| Crystal | Symmetry | Method | Result |
|---|---|---|---|
| niobium nickel boride Nb2NiB3 | Fmmm, orthorhombic | r²SCAN | unscreened Drude plasma energy 3.11 eV; unscreened plasma energy (minimum over polarisation directions) 2.88 eV; lowest volume plasmon energy Ep 20.77 eV; solar absorptance of an opaque sample 46 %; visible transmittance T_vis at a film thickness of 10 nm 22 %; width of the photon-energy range with hyperbolic dispersion 0.00 eV |
| Ca3Ir4Sn4 intermetallic | I-43m, cubic | r²SCAN | unscreened Drude plasma energy 2.14 eV; lowest volume plasmon energy Ep 12.30 eV; solar absorptance of an opaque sample 53 %; visible transmittance T_vis at a film thickness of 10 nm 35 %; average interband ε₂ between 800 and 2500 nm 24 |
| Ta2Nb3Mo2 intermetallic | R-3m, rhombohedral | r²SCAN | unscreened Drude plasma energy 6.45 eV; unscreened plasma energy (minimum over polarisation directions) 6.28 eV; lowest volume plasmon energy Ep 10.84 eV; plasmonic quality factor −ε1/ε2 at 633 nm 0.13; solar absorptance of an opaque sample 33 %; visible transmittance T_vis at a film thickness of 10 nm 19 % |
| CeGa intermetallic | Cmcm, orthorhombic | r²SCAN | unscreened Drude plasma energy 2.46 eV; unscreened plasma energy (minimum over polarisation directions) 2.06 eV; lowest volume plasmon energy Ep 12.80 eV; plasmonic quality factor −ε1/ε2 at 633 nm 0.04; solar absorptance of an opaque sample 47 %; visible transmittance T_vis at a film thickness of 10 nm 27 % |
| palladium zinc silicide Pd4Zn3Si | I4/mmm, tetragonal | r²SCAN | unscreened Drude plasma energy 6.92 eV; unscreened plasma energy (minimum over polarisation directions) 6.57 eV; lowest volume plasmon energy Ep 16.21 eV; plasmonic quality factor −ε1/ε2 at 633 nm 1.4; solar absorptance of an opaque sample 29 %; visible transmittance T_vis at a film thickness of 10 nm 54 % |
| Fe4Rh5 intermetallic | I4/mmm, tetragonal | r²SCAN | unscreened Drude plasma energy 4.44 eV; unscreened plasma energy (minimum over polarisation directions) 3.95 eV; lowest volume plasmon energy Ep 23.98 eV; plasmonic quality factor −ε1/ε2 at 633 nm 0.19; solar absorptance of an opaque sample 30 %; visible transmittance T_vis at a film thickness of 10 nm 11 % |
| Y4SiS3 | Pm-3m, cubic | r²SCAN | unscreened Drude plasma energy 4.35 eV; lowest volume plasmon energy Ep 17.31 eV; solar absorptance of an opaque sample 52 %; visible transmittance T_vis at a film thickness of 10 nm 57 %; average interband ε₂ between 800 and 2500 nm 13 |
| LaCu12Be intermetallic | Fm-3c, cubic | r²SCAN | unscreened Drude plasma energy 4.83 eV; lowest volume plasmon energy Ep 11.45 eV; plasmonic quality factor −ε1/ε2 at 633 nm 1.1; solar absorptance of an opaque sample 26 %; visible transmittance T_vis at a film thickness of 10 nm 30 %; average interband ε₂ between 800 and 2500 nm 49 |